Computed values

- IGZO (InGaZnO4) (space group #10), complex of a Zn-on-Ga antisite defect and a Zn-on-Ga antisite defect, Ga and Zn ordered in rows, charge -1, spin 1/2, about Cs symmetry, nucleus: Ga with 5 O at 1.88 to 2.03 Å, 4.0 Å from the atom with the most spin, mean of 2 alike: r²SCAN on HSE06 geometries ⁶⁹Ga nuclear quadrupole coupling eQV_zz/h -3.36 MHz, spin density integrated over the atom's Voronoi cell 0.000 electrons
- silicon carbodiimide nitride (Si2CN4) (space group #41), substitutional Cl on the N site, 8b site, CN = 1 (C), d_avg = 1.21 Å: r²SCAN QTAIM charge of the Cl atom with the defect in the +2 charge state 0.18 e, QTAIM charge of the Cl atom with the defect in the 0 charge state -0.79 e
- Si(100)-(2×1) with two H per dimer, one on each dimer atom, reaction Si-H* + HfCp2Me2 → Si-Me* + HfH(C5H5)2Me (HfCp2Me2 = bis(cyclopentadienyl)dimethylhafnium), supercell area of 1.18 nm²: r²SCAN+rVV10 d_TS(Si–C) of the bond formed in the reaction 2.33 angstrom, d_TS(Hf–H) of the bond formed in the reaction 1.96 angstrom, d_TS(Si–H) of the bond cleaved in the reaction 1.58 angstrom, lower bound on the imaginary frequency along the reaction coordinate at the transition state 157 cm^-1
- CH3CH2CH adsorbed on Si-terminated TiSi(210) (axes b < c < a): RPBE//rev-vdW-DF2 (remark: the same calculation in rev-vdW-DF2 missed its lab check) energy of formation from CH4(g) and H2(g) 2.72 eV
- the reaction Al(Cp)* → Al* + (Cp)* on Al/Co-terminated CoAl(110): r²SCAN+rVV10//rev-vdW-DF2 (remark: this method puts whole depositions too far uphill; the slab's lower magnetic state isn't used) reaction energy with each species adsorbed separately 0.35 eV
- bare Ir(111), S atom (bonded to 2 O, and to 2 Ir of the surface) of intact adsorbed SO2, coverage 0.98 per nm²: RPBE ΔSCF on r²SCAN+rVV10 geometries (remark: not checked against measurements) S 2p3/2 binding energy shift relative to S bonded to 2 O in gas-phase SO2, with the work function of the adsorbate-free surface added -3.98 eV
- Co(CH3N(CH3)CH2CHN(CH3)CH3) adsorbed on Si-terminated CoSi2(111): rev-vdW-DF2 d(C–C) in the adsorbate 1.50 angstrom
- hydrogen-passivated (2×1) reconstruction of the silicon (001) surface, outside the reaction site, reaction Si2H6(g) → SiH3* + SiH3* (dissociative adsorption; SiH3 goes to the Si atom and SiH3 to the C atom) at the two atoms of one dimer (bare Si and bare C), surface supercell of 2.36 nm²: ωB97M-V//r²SCAN+rVV10 (remark: not checked against measurements) binding energy before reaction (negative if bound) -0.63 eV, E(product) − E(separated reactants) -2.87 eV
- wurtzite ZnO (space group P63mc), interstitial Ar: DD-RSH-CAM (remark: a lower state may be missing; the carriers may be the host's own; this method missed its lab check on levels) full width at half maximum of the emission band at 300 K for electron capture at charge +1 0.69 eV
- gaseous MoOCl3⁻, triplet, anion of: trichlorooxomolybdenum: ωB97M-V//ωB97X-D3(BJ) (remark: the singlet is spin-contaminated, so the true gap is probably about twice this) E(singlet) − E(triplet) 0.32 eV
- CH3C(C)OH(a) → CH3CC(a) + OH(a) on the ruthenium (0001) surface: optB88-vdW//rev-vdW-DF2 (remark: not checked against measurements) reaction energy with each species adsorbed separately -0.38 eV
- LuNi4Sn (space group F-43m), r2SCAN structure: HSE06 + Boltzmann transport with a constant mean free path (remark: the same calculation in r2SCAN missed its lab check) ordinary low-field Hall coefficient R_H at 295 K (negative for electrons) 2.04 ×10⁻¹⁰ m³/C
- CH2NH(ad) → CHNH(ad) + H(ad) on β-Mo2N(001) (Mo/N-terminated): r²SCAN+rVV10//rev-vdW-DF2 (remark: the same calculation in rev-vdW-DF2 missed its lab check) energy barrier for the surface reaction from the adsorbed initial state 0.43 eV, transition-state energy relative to the gas-phase reactant -2.28 eV
- GaMe3 adsorbed on amorphous SiO2 with 4.1 Si-CH3 per nm², molecularly adsorbed at 0.69 per nm²: ωB97M-V//r²SCAN+rVV10 (remark: not checked against measurements; one small patch, and a learned potential made the glass; at best metastable, as a reacted form is lower in r2SCAN+rVV10) adsorption energy, defined as E(adsorbate/surface) − E(surface) − E(free adsorbate) -0.64 eV
- amorphous HfO2 film surface with an areal OH density of 6.7/nm², reaction SiMe2(nBu)(NMe2) → SiMe2(nBu)* + NMe2* (SiMe2(nBu)(NMe2) = butyl(dimethylamino)dimethylsilane), surface cell area 1.19 nm², p = 10 Pa: transition-state theory on r²SCAN+rVV10 (remark: this method missed its lab check on sticking probabilities; a lower path may exist; crowded by its periodic images; one patch of a glass that a learned potential made; with estimated vibrations) log10 of the forward prefactor in s⁻¹ at 250 °C, with the adsorbed state as the initial state 11.9, log k (base 10, k in s⁻¹) for the surface reaction from the adsorbed state at 250 °C -4.8
- non-crystalline In–Ga–Zn oxide with [In]:[Ga]:[Zn] = 1:3:6, O atom (bonded to 1 Ga and 3 Zn at 1.87 to 2.25 Å), non-defective cell, melt-quench realization 3: r²SCAN with semicore states (remark: such values missed their lab check; a learned potential made the glass) ¹⁷O QCC (C_Q) -4.39 MHz
- reaction Ru(Cp)* → Ru* + (Cp)* on Ru/Si-terminated CsCl-type RuSi(110): harmonic transition-state theory on r²SCAN+rVV10//rev-vdW-DF2 (remark: the same calculation in rev-vdW-DF2 missed its lab check on barriers) log10(k_1/s⁻¹), forward step, T = 200 °C -7.5, log10(k_1/s⁻¹), forward step, T = 300 °C -4.0, log10(k_1/s⁻¹), forward step, T = 400 °C -1.5, common logarithm of the rate constant of the back reaction in s⁻¹ per site, at 300 °C and unit coverages 10.7
- dissociative ionization of gas-phase SO3 by electron impact to give SO2⁺ + O + 2e⁻: PBE0-D3(BJ)//ωB97X-D3(BJ) (remark: not checked against measurements) reaction threshold energy from thermochemistry at 0 K 15.77 eV
- the reaction SiIN(C(CH3)(NCH3))(CH3)* → SiN(C(CH3)(NCH3))(CH3)* + I* on Si-terminated NiSi2(111): r²SCAN+rVV10//rev-vdW-DF2 (remark: the same calculation in rev-vdW-DF2 missed its lab check) energy barrier for the surface reaction from the adsorbed initial state 0.27 eV
- clean Cu(111) surface after uptake of 18.2 N atoms/nm², removal of one surface atom as Cu(g), cell area 0.66 nm²: RPBE//r²SCAN+rVV10 (remark: not checked against measurements; a rebuilt layer, which a real surface needn't reach; an upper bound) E_removal (easiest site found, any ligands from the surface) 2.60 eV
- bare Rh(111) slab, reacted Si2H6 (split into H2Si2 (on Rh) and 4 × H (on Rh)), coverage = 1.01/nm2: r²SCAN on r²SCAN+rVV10 geometries (remark: other products may be lower) work function with the adsorbate present 4.81 eV
- AlN(0001) fully covered by NH2 and NH3 in a 3:1 ratio, one per top Al site, reaction NH2* + Hacac → acac* + NH3 (Hacac = acetylacetone (enol)), supercell area of 1.00 nm²: r²SCAN+rVV10 (remark: this method missed its lab check on barriers; from a constrained structure, not a true saddle; the polar slab has an unscreened field) barrier height measured from the adsorbed state 3.81 eV, apparent activation energy relative to the separated reactants 3.19 eV
- amorphous indium gallium oxide with an atomic In:Ga ratio of 1:1, O atom (of a hydroxyl; neighbours Ga at 1.88 Å (which has 4 O), Ga at 1.96 Å (6 O); H at 1.002 Å; 1.0 Å from the defect) at interstitial H (charge -1; as a hydroxyl; nearest metals Ga at 2.4 Å, Ga at 2.4 Å, Ga at 2.6 Å, In at 2.9 Å and In at 3.1 Å): r²SCAN ΔSCF (remark: a learned potential made the glass; it may ionize in a larger cell; metals trap two of the electrons, and in HSE06 such forms are almost never as stable as charge +1; includes a lasting rearrangement of the glass; without the cell's charged background, about 0.2 eV higher per unit of positive charge) core-electron binding energy shift ΔCEBE of O 1s from the O mean in the defect-free film 1.01 eV
- W(110) (clean surface), dicarbonyl(methylcyclopentadienyl)(nitrosyl)molybdenum adsorbed on a full inhibitor layer of aniline (bound by aniline → C6H6N* + ½ H2; 2.0 per nm²), supercell area of 1.48 nm²: r²SCAN+rVV10 (remark: not checked against measurements) adsorption energy for molecular (undissociated) adsorption, negative if favorable -4.17 eV
- gaseous BMe2F: PBE0-D3(BJ) μ 1.40 D, HOMO level -8.70 eV, theoretical HOMO-LUMO separation 8.48 eV, E_ZPE 208.5 kJ/mol, S°(298 K) 305 J/(mol K), calculated harmonic wavenumber of the strongest IR absorption band 1349 cm^-1
- (1,3-cyclohexadiene)(methylcyclopentadienyl)iridium adsorbed on hydroxylated α-Al2O3(0001), with 15.3 bridging OH per nm², coverage 0.73 per nm², intact: r²SCAN+rVV10 (remark: not checked against measurements) adsorption energy, defined as E(adsorbate/surface) − E(surface) − E(free adsorbate) -0.89 eV
- ZrO2:(Gd,Ta) in the polar Pca2₁ phase, on 12.5% and 12.5% of cation sites respectively, at zero stress, single quasirandom Zr24Gd4Ta4O64 supercell without domain walls, tensor axes: 1 long axis, 3 along P (P = 0 in fluorite): r²SCAN+rVV10 (remark: not checked against measurements; uncertain, as one strain is very soft) piezoelectric strain coefficient d33 -4.1 pm/V, piezoelectric strain coefficient d31 -4.5 pm/V, piezoelectric strain coefficient d32 -2.7 pm/V, piezoelectric strain coefficient d15 -3.9 pm/V, piezoelectric strain coefficient d24 9.7 pm/V
- O2 surface species on an MoSi2(112) slab (tetragonal, Si-terminated): detailed balance with unit sticking on r²SCAN+rVV10//rev-vdW-DF2 (remark: the same calculation in rev-vdW-DF2 missed its lab check on binding energies; the surface itself rearranges; some starts fell apart, so it may be short-lived) lg(k_des/s⁻¹) at T = 200 °C -7.6, lg(k_des/s⁻¹) at T = 300 °C -3.4, lg(k_des/s⁻¹) at T = 400 °C -0.5
- an isolated pair of neutral Al and Ga atoms, lowest electronic state found, head-on collision, by centre-of-mass energy: scalar-relativistic Hartree-Fock (remark: not checked against measurements) r_min at 1 eV 1.965 angstrom, r_min at 3 eV 1.785 angstrom, r_min at 10 eV 1.506 angstrom, r_min at 30 eV 1.199 angstrom, r_min at 100 eV 0.901 angstrom, r_min at 300 eV 0.686 angstrom
- lanthanum-doped wurtzite Al0.83Sc0.17N (4.17% of cation sites), stress-free, Al38Sc8La2N48 SQS supercell, one configuration, monodomain: PBEsol (remark: not checked against measurements) C11 299 GPa, C12 138 GPa, C13 119 GPa, C33 256 GPa, C44 87 GPa
- gas-phase reaction Ti(nPr)(NMe2)3 → TiH(NMe2)3 + propene: ωB97M-V//PBE0-D3(BJ) (remark: not checked against measurements) molar enthalpy of reaction, Δ_rH_m, at 298 K 108.1 kJ/mol, ΔG (298 K, 1 bar) 57 kJ/mol, ΔG (500 K, 1 bar) 21 kJ/mol, ΔG (700 K, 1 bar) -16 kJ/mol
- free pair of neutral technetium and antimony atoms, head-on approach along the lowest potential curve found, at the stated c.m. energy: scalar-relativistic Hartree-Fock (remark: not checked against measurements) r_min at 1 eV 2.305 angstrom, r_min at 3 eV 2.104 angstrom, r_min at 10 eV 1.830 angstrom, r_min at 30 eV 1.549 angstrom, r_min at 100 eV 1.239 angstrom, r_min at 300 eV 0.963 angstrom